Calculations on a Cd–F defect pair (CdGa–FN) in GaN (charge 0, spin 1/2, about C1 symmetry, nucleus: Cd with 3 N at 2.15 to 2.18 Å and 1 F at 2.36 Å, part of the defect, 3.13 Å from the atom with the most spin) with r2SCAN on HSE06 geometries (remark: this charge is never the stable one; the isotropic part lacks core polarization) yield a Fermi contact coupling constant of ¹¹¹Cd of -568 MHz and an anisotropic ¹¹¹Cd hyperfine coupling constant b (A∥ = a + 2b) of -32.9 MHz.